| Formula | Space group | Method | G [GPa] | Young's modulus [GPa] | Poisson's ratio ν | Mass per unit volume [g/cm³] | Bulk modulus B [GPa] | Elastic anisotropy index Aᵁ | measured |
|---|---|---|---|---|---|---|---|---|---|
| C3H5N5O6 | P-1 | r2SCAN+rVV10 | 7.9 | 21.1 | 0.33 | 1.93 | 20.5 | 4.5 | - |
| intermetallic BaMg2In | Cmcm | r²SCAN | 18.0 | 45.0 | 0.25 | 3.87 | 29.6 | 0.49 | - |
| intermetallic MgFe2Pd8 | C2/m | r²SCAN | 54.4 | 147 | 0.35 | 10.2 | 161 | 1.2 | - |
| La6Te3SeS2 | C2/m | r2SCAN+rVV10 | 33.9 | 87.5 | 0.29 | 6.30 | 69.3 | 2.7 | - |
| CoTe (cobalt telluride) | P63/mmc | r²SCAN | 44.9 | 114 | 0.27 | 8.30 | 81.2 | 0.01 | density = 8.77 g/cm³ (B8) |
| intermetallic Mg5AuIn | P4/mmm | r²SCAN | 31.1 | 78.0 | 0.25 | 4.75 | 52.9 | 0.84 | - |
| Y2NiAl6Si4 | R-3m | r²SCAN | 58.5 | 145 | 0.24 | 3.46 | 90.7 | 0.17 | - |
| Sr3Mn2O6 (strontium manganese oxide) | R-3c | r2SCAN+U | 71.1 | 178 | 0.25 | 5.33 | 121 | 0.19 | - |
| NbAu | Cmme | r²SCAN | 30.8 | 87.2 | 0.41 | 13.6 | 166 | 2.2 | - |
| intermetallic ScTi2Ni9 | P4/mmm | r²SCAN | 92.4 | 239 | 0.29 | 7.92 | 194 | 0.71 | - |
| HoMoC2 (holmium molybdenum carbide) | Pnma | r²SCAN | 116 | 294 | 0.27 | 9.23 | 211 | 0.11 | - |
| C14H10N2O | P-1 | r2SCAN+rVV10 | 5.0 | 13.3 | 0.34 | 1.44 | 12.0 | 5.4 | - |
| SrInAl | C2/m | r²SCAN | 29.6 | 72.5 | 0.22 | 4.63 | 43.5 | 0.27 | - |
| intermetallic HoHg3 | P63/mmc | r²SCAN | 18.6 | 51.3 | 0.38 | 13.8 | 71.8 | 0.56 | - |
| KW3Cl9 (potassium tungsten chloride) | P-31m | r2SCAN+U | 7.5 | 19.2 | 0.27 | 4.48 | 14.2 | 0.51 | - |
| intermetallic Sc4AgGaAl2 | R-3m | r²SCAN | 37.5 | 97.8 | 0.30 | 4.39 | 83.1 | 5.0 | - |
| YInTe2 (yttrium indium telluride) | P2/m | r2SCAN+rVV10 | 14.2 | 36.8 | 0.29 | 5.54 | 29.2 | 1.8 | - |
| Ca2Pt7InP3 | I-4m2 | r²SCAN | 51.1 | 139 | 0.36 | 12.3 | 163 | 0.05 | - |
| ScAg2Si2 | I4/mmm | r²SCAN | 43.5 | 115 | 0.32 | 6.04 | 109 | 0.23 | - |
| CaLaAgTeSe2 | Cmcm | r2SCAN+rVV10 | 12.0 | 32.8 | 0.36 | 5.56 | 39.0 | 14 | - |
| ordered Ta0.75Nb0.25 | P4/mmm | r²SCAN | 57.7 | 158 | 0.37 | 14.6 | 196 | 0.01 | - |
| Co2Sc2O7 (cobalt scandium oxide) | I41/a | r2SCAN+U | 110 | 285 | 0.29 | 4.98 | 229 | 0.20 | - |
| La2InGe2 (lanthanum indium germanide) | P4/mbm | r²SCAN | 34.9 | 87.9 | 0.26 | 6.73 | 59.6 | 0.60 | - |
| Na3AlP2 (sodium aluminum phosphide) | Ibam | r²SCAN | 17.9 | 44.6 | 0.25 | 1.96 | 28.3 | 0.65 | density = 1.94 g/cm³ (orthorhombic, X-ray density) |
| Rb2TiSi6O15 | Cc | r²SCAN | 40.2 | 91.0 | 0.13 | 3.04 | 40.0 | 0.41 | - |
| Sr2Ca2Zn3Si5 (strontium calcium zinc silicide) | P-6m2 | r²SCAN | 41.9 | 101 | 0.21 | 3.69 | 55.9 | 0.13 | - |
| MoMnP2 | P63/mmc | r²SCAN | 113 | 271 | 0.19 | 6.34 | 143 | 0.66 | - |
| ScTi9N9 (scandium titanium nitride) | P-1 | r²SCAN | 171 | 421 | 0.23 | 5.19 | 259 | 0.04 | - |
| intermetallic ScRhAl | Imma | r²SCAN | 66.4 | 172 | 0.30 | 5.86 | 139 | 0.56 | - |
| intermetallic V4WAl | Cmmm | r²SCAN | 80.2 | 209 | 0.30 | 8.16 | 177 | 0.20 | - |
| intermetallic Ta6W5Rh | Immm | r²SCAN | 107 | 282 | 0.32 | 17.5 | 258 | 0.10 | - |
| intermetallic V8Mo3 | C2/m | r²SCAN | 42.1 | 118 | 0.41 | 7.58 | 213 | 3.4 | - |